Calculated properties

Ag2BaHg2O4 in P4/nbm was studied in r2SCAN meta-GGA, where its mean on site force constant (Ag) equals 130 N/m, its mean on site force constant (Ba) equals 67 N/m, its mean on site force constant (Hg) equals 237 N/m and its mean on site force constant (O) equals 158 N/m.